HgPbSSe [#10] (external pressure of 4.5 GPa) was studied in DFT (PBEsol), where its density ρ equals 9.445 g cm⁻³, its ⟨dNN⟩ equals 2.772 angstrom, its shortest Se–neighbor distance in the first coordination shell equals 2.704 angstrom and its longest Se–neighbour distance in the first coordination sphere equals 2.704 angstrom.
Within r2SCAN+D3(BJ), C28H14F2N4 [#2] is found to have a density ρ of 1.461 g cm⁻³, a ⟨dNN⟩ of 1.183 angstrom, an a of 7.084 angstrom, a b-axis lattice constant of 7.956 angstrom, a length of lattice vector c of 9.856 angstrom and an average F-site bond length (first coordination sphere) of 1.326 angstrom.